Computed values

| formula | symmetry | case | theory | remark | result |
|---|---|---|---|---|---|
| zinc blende AlAs | No. 216 | Si_Al, charge +1, no free-carrier scattering, 1e20 defects/cm³ | r2SCAN + T-matrix and Boltzmann transport | this method missed its lab check on dopants that give free carriers | mean phonon-defect scattering rate at 0.5 THz (mass perturbation only) 3.4e-06 ns⁻¹; mean phonon-defect scattering rate at 1 THz (mass perturbation only) 6e-05 ns⁻¹; mean phonon-defect scattering rate at 1.5 THz (mass perturbation only) 0.00037 ns⁻¹; mean phonon-defect scattering rate at 2 THz (mass perturbation only) 0.0017 ns⁻¹; mean phonon-defect scattering rate at 3 THz (mass perturbation only) 0.018 ns⁻¹; mean phonon-defect scattering rate at 4 THz (mass perturbation only) 0.017 ns⁻¹ |
| a-InGaZnO (In:Ga:Zn = 2:2:1) | - | O atom (bonded to 1 In, 1 Ga and 1 Zn; 3.42 Å from the defect) at interstitial H (charge +1; as a hydroxyl; nearest metals Zn at 2.5 Å, Zn at 2.7 Å, Ga at 2.8 Å, In at 2.8 Å and In at 2.9 Å) | r²SCAN | such values missed their lab check; a learned potential made the glass | ¹⁷O quadrupolar coupling constant C_Q 4.51 MHz; electric-field-gradient (EFG) asymmetry η 0.60 |
| gaseous Si(NEtMe)(OMe)2 | - | name: (ethylmethylamido)dimethoxosilicon | ωB97M-V without VV10//ωB97X-D3(BJ) | not checked against measurements | mean static electronic polarizability volume α′ 16.5 Å^3 |
| the reaction Si2H6* + Cl* → SiH3SiH2* + HCl* on Si-terminated CoSi2(111) | - | - | harmonic transition-state theory on rev-vdW-DF2 | this method missed its lab check on barriers; an adsorbed state has a lower form, perhaps behind a barrier; a lower minimum lies just before the saddle; DFT didn't follow the whole path | log₁₀(k1/s⁻¹), forward step, per site with θ = 1 for each adsorbed reactant, T = 200 °C 4.4; log₁₀(k1/s⁻¹), forward step, per site with θ = 1 for each adsorbed reactant, T = 300 °C 5.7; log₁₀(k1/s⁻¹), forward step, per site with θ = 1 for each adsorbed reactant, T = 400 °C 6.6 |
| clean C54 TiSi₂(001) surface | - | Cl atom (bonded to Al, and to Ti of the surface) of intact adsorbed AlMe2Cl, coverage 0.64 per nm² | PBEsol ΔSCF on r2SCAN+rVV10 geometries | not checked against measurements; the thin slab distorts; the surface is metastable, as it has a lower form; at best metastable, as a reacted form is lower | core-level Cl 2p3/2 binding-energy shift (relative to Cl bonded to Al in gaseous AlMe2Cl, after adding the adsorbate-free surface's work function) -2.10 eV |
| monoclinic Ga₂O₃ | - | Mo_Ga, in its lowest form at each charge | DD-r2SCAN | the supercell may bias an open shell's anisotropy; not checked against measurements | sensitivity of the defect formation energy to biaxial tensile strain in the (001) plane, charge state +2, electron chemical potential at the VBM -50 meV/%; dE^f/dε under [100] uniaxial tension, charge state +2, EF = EV 21 meV/% |
| AlN | No. 186 | ordered alloy with Si substituting for 1 of 8 N atoms, wurtzite structure, neutral Al8N7Si cell of symmetry P3m1, in tension along [0001], other stresses relaxed | r²SCAN | run without spin, though a magnetic state lies lower at the highest stress | ε_trans (⊥ load, ⊥ [21̄1̄0]) at ε_axial = +10.4% -1.6 %; ε_trans (⊥ load, ⊥ [21̄1̄0]) at ε_axial = +10.7% -1.6 %; ε_trans (⊥ load, ⊥ [21̄1̄0]) at ε_axial = +11% -1.6 % |
| gas-phase dissociative ionization e⁻ + guan → (CH3)2NC(N)NCH(CH3)2 + iPr⁺ + 2 e⁻ | - | parent molecule: the neutral radical of the N,N'-diisopropyl-2-dimethylamidoguanidinato ligand | PBE0-D3(BJ)//ωB97X-D3(BJ) | not checked against measurements | minimum energy thermochemically required for the reaction at 0 K 10.32 eV |
| bixbyite In₂O₃ | - | Sn_In–V_In center, charge -1, spin 1/2, on the In site with 6 O at a mean 2.18 Å and the In site with 6 O at a mean 2.19 Å, about C1 symmetry, nucleus: O with 3 In at 2.10 to 2.13 Å, 3.04 Å from the atom with the most spin | r2SCAN on HSE06 geometries | this charge is never the stable one; in a test radical the isotropic part was over 25% off the all-electron value | ¹⁷O isotropic hyperfine coupling constant -17.9 MHz; ¹⁷O dipolar hyperfine coupling T (A∥ = a_iso + 2T) -14.6 MHz |
| gaseous TaCl3(NHMe) | - | name: trichloro(methylamido)tantalum | ωB97M-V//ωB97X-D3(BJ) | not checked against measurements; a ground state's spin is unsure; spin-contaminated | adiabatic electron affinity 1.34 eV |
| MoO(NH)(OH)* → Mo(NH)(OH)* + O* on the Mo/N-terminated β-Mo₂N(001) surface | - | - | r2SCAN+rVV10//rev-vdW-DF2 | this method puts whole depositions too far uphill | reaction energy for separately adsorbed reactants and products 0.25 eV |
| clean Cu(111) | - | reaction SiH2(NEt2)2 → SiH(NEt2)2* + H* (SiH2(NEt2)2 = bis(diethylamino)silane), 1.48 nm² cell, gas at 10 Pa | transition-state theory on rev-vdW-DF2//r2SCAN+rVV10 | this method missed its lab check on sticking probabilities | Arrhenius activation energy of the reaction from the adsorbed state at 250 °C 0.06 eV; lg(k/s⁻¹) for the reaction starting from the adsorbed state, 250 °C 12.8; log10(k_rev/s⁻¹) at 250 °C 9.7; log10 of the reactive sticking probability at 250 °C 0.0 |
| the gas-phase dissociation HCOCl → HCO + Cl | - | - | ωB97M-V//ωB97X-D3(BJ) | not checked against measurements | D_0 3.54 eV |
| free-standing (010) slab of monoclinic (P21/c) HfO₂ with 6 cation layers | - | with 1 × (O replaced by NH) on each face per 26 Å² cell | one-shot HSE06 on r2SCAN+rVV10 orbitals and geometries | not checked against measurements; sensitive to the arrangement of H | ionization energy shift with respect to the bare film (referenced to the bulk band edge, average of both faces) -1.16 eV |
| gas-phase reaction BiH2(tBu) → BiH + isobutane | - | - | PBE0-D3(BJ) | - | imaginary frequency of the transition state (absolute value) 1139 cm-1; Bi-H distance of the breaking bond at the TS 1.801 angstrom; Bi-C distance of the breaking bond at the TS 2.613 angstrom; transition-state C-H bond length (bond being formed) 1.582 angstrom |
| a-InGaZnO (In:Ga:Zn = 2:1:2) | - | Ga atom (bonded to 4 O; 3.73 Å from the defect) at interstitial H (charge -1; as a hydroxyl; nearest metals Ga at 2.5 Å, Ga at 2.6 Å, Zn at 2.7 Å, Zn at 2.7 Å and Zn at 3.0 Å) | r²SCAN | such values missed their lab check; a learned potential made the glass; it may ionize in a larger cell; metals trap two of the electrons, and in HSE06 such forms are almost never as stable as charge +1; includes a lasting rearrangement of the glass; the sign means little, as η is near 1 | ⁷¹Ga QCC (C_Q) 12.2 MHz; electric-field-gradient (EFG) asymmetry η 0.92 |
| the gas-phase reaction [Zn(NEt2)2]2 → 2 Zn(NEt2)2 | - | - | PBE0-D3(BJ) | not checked against measurements | enthalpy change of dissociation at 298 K 137.4 kJ mol⁻¹; ΔS_rxn at 298 K and 1 bar 216 J/(mol K) |
| polar o-Hf₀.₅Zr₀.₅O₂ with 6.25% of the cations replaced by Lu and 1.56% of the O sites left vacant as compensation | - | (111) film at -2% biaxial strain, one quasi-random Hf15Zr15Lu2O63 cell, single domain, axis 1 the long one and 3 along the polarization as counted from fluorite | r2SCAN+rVV10 | not checked against measurements | C11 419 GPa; C22 405 GPa; C33 394 GPa; C23 140 GPa; C13 142 GPa; C12 181 GPa |
| otherwise uncovered (101̄0) surface of GaN | - | reaction NH2* → NH* + H* (decomposition of an adsorbed fragment; the group's H moves to a surface N atom that is three or more bonds from its site, and its N atom bonds to a surface Ga atom that is two bonds from its site) at two bonded surface atoms (Ga-NH2 and N-H), 1.32 nm² cell | ωB97M-V//r2SCAN+rVV10 | r2SCAN+rVV10 missed its lab check on barriers | forward barrier from an intermediate state 1.69 eV; activation energy of the reverse reaction 1.29 eV |
| second transition state in the aqueous cleavage of the Si-O bond of Si(NH2)3-OSiH3 (a cluster model of silicon oxynitride) by F⁻ | - | 3 further explicit waters, etchant at 1 mol/L, associative path; at this point: Si-O breaks | ωB97M-V/SMD//B3LYP-D4 | - | Wiberg bond index of the Si–O bond to the leaving group 0.10; partial charge on the central Si from IAO population analysis 1.84 e; IAO atomic charge on the departing O atom -1.06 e |
| amorphous SiO2 with 4.1 OH per nm² | - | (cyclopentadienyl)tris(dimethylamido)hafnium adsorbed on a full inhibitor layer of bis(dimethylamino)dimethylsilane (bound by SiMe2(NMe2)2 + H* → SiC4H12N* + C2H7N; 2.1 per nm²), 1.45 nm² cell | r2SCAN+rVV10 | one patch of a glass that a learned potential made; the slab has a lower form | minimum molecule–inhibitor H–H distance 2.27 angstrom; Δz of the precursor's Hf from the undisturbed layer's top heavy atom, positive above it 1.7 angstrom; net Bader charge of the adsorbed molecule 0.00 e |
| C49 HfSi₂ | No. 63 | r2SCAN structure, axes c < a < b | r2SCAN + spin-orbit coupling | - | areal ballistic conductance for transport normal to the (111) plane 0.372 ×10¹⁵ S/m² |
| amorphous Si3N4 with 4.3 NH2 and 4.3 NH per nm² | - | C atom (in C4F5; bonded to F and C, and to N of the surface) of reacted hexafluorobutadiene (split into C4F5 (on N) and F (on Si)), coverage 0.86 per nm² | r2SCAN+rVV10 | one small patch, and a learned potential made the glass; the surface is metastable, as it has a lower form; other products may be lower | interatomic distance between bonded C and F atoms 1.35 angstrom; d(C–C) 1.35 angstrom; r(C_ads–N_surf) 1.34 angstrom; Δz above the uppermost heavy atom of the adsorbate-free surface 0.5 angstrom |
| Co(tmeda)Cl2 adsorbed on Co/Si-terminated CoSi(100) precovered with 16.6 Si per nm² | - | 1.56 nm² cell, tmeda: tetramethylethylenediamine | r2SCAN+rVV10//rev-vdW-DF2 | the same calculation in rev-vdW-DF2 missed its lab check on clean surfaces; the surface itself rearranges; the layer rearranges into a lower form than its reference; an adsorbed state may be short-lived; the slab's lower magnetic state isn't used | adsorption energy E_ads (negative = bound) -2.17 eV |
| Pt₂B | No. 194 | - | rev-vdW-DF2 | not checked against measurements | free energy of formation at 200 °C from harmonic phonons -0.202 eV atom⁻¹; free energy of formation at 300 °C from harmonic phonons -0.207 eV atom⁻¹; free energy of formation at 400 °C from harmonic phonons -0.213 eV atom⁻¹ |
| Mo(110) surface with a 1/2 ML (2×1) oxygen overlayer in threefold sites | - | O atom (bonded to C, and to Mo of the surface) of intact adsorbed CoCp(CO)2, coverage 0.89 per nm² | RPBE ΔSCF on r2SCAN+rVV10 geometries | not checked against measurements | core-level O 1s binding-energy shift (relative to O bonded to C in gaseous CoCp(CO)2, after adding the adsorbate-free surface's work function) -2.68 eV |
| F–Cd pair (neutral atoms, isolated) | - | lowest electronic state found, head-on collision, by centre-of-mass energy | scalar-relativistic CCSD(T) | not checked against measurements | turning-point distance for a collision energy of 1 eV 1.560 angstrom; turning-point distance for a collision energy of 3 eV 1.491 angstrom; turning-point distance for a collision energy of 10 eV 1.349 angstrom; turning-point distance for a collision energy of 30 eV 1.164 angstrom; turning-point distance for a collision energy of 100 eV 0.914 angstrom; turning-point distance for a collision energy of 300 eV 0.687 angstrom |
| bare W(110) | - | Si atom (in C2H6Si; bonded to 2 C, and to 3 W of the surface) of the adsorbed product of the step SiMe3* → SiMe2* + Me* (earlier: SiMe3(NMe2) dissociates at its bond to NMe2), coverage 0.88 per nm² | RPBE ΔSCF on r2SCAN+rVV10 geometries | its lab check passed, but had no case like this; the product may have lower forms | Si 2p3/2 XPS peak position on a Fermi-referenced binding-energy scale calibrated with one measured line 99.40 eV |
| H-passivated Si(100)-(2×1), each dimer atom bonded to one H | - | reaction Si-H* + InMe3 → Si-InMe2* + CH4 (ligand exchange on a hydrogen-ended surface), 1.18 nm² cell | r2SCAN+rVV10 | not checked against measurements | activation energy with respect to the adsorbed reactant 1.02 eV; saddle-point energy relative to the separated reactants 0.54 eV; reverse activation energy from the adsorbed products 1.96 eV; maximum uphill energy along the full pathway through desorption, from any state to any later one 1.02 eV |
| the aqueous cleavage of the Ge-H bond of GeH2(SiH3)-H (a cluster model of SiGe) by F⁻ | - | 3 further explicit waters, etchant at 1 mol/L, direct path with no adduct | ωB97M-V/SMD//B3LYP-D4 | this method missed its lab check; ωB97M-V's barriers for Ge and SiGe are far above those from measured etch rates | Δ‡G at 25 °C (greatest increase from the reactants or any preceding local minimum) 178.4 kJ mol⁻¹; log10 of the per-bond transition state theory rate in s⁻¹ at 25 °C in 1 M etchant -18.5; base-10 logarithm of the second-order rate constant per bond in L/(mol·s) from the Eyring equation at 25 °C and infinite dilution -18.5 |
| polar dissociation of an isolated CH₂FO molecule to CH₂F⁺ and O⁻ by electron impact | - | parent molecule: fluoromethoxy radical | ωB97M-V//ωB97X-D3(BJ) | not checked against measurements | minimum energy thermochemically required for the reaction at 0 K 11.91 eV |
| Ru(0001), with a quarter layer of O in hcp hollows (2×2) | - | surface O atom (bonded to 3 Ru, and to Mo of the adsorbate; 0.1 Å above the adsorbate-free surface's top heavy atom) beside reacted MoOCl4 (split into Cl3MoO (on O and Ru) and Cl (on Ru)), coverage 0.99 per nm² | r2SCAN+rVV10 | other products may be lower | length of the shortest oxygen–ruthenium bond 2.02 angstrom; maximum O–Ru bond length 2.06 angstrom; length of the O-Mo bond to the adsorbed species 2.36 angstrom |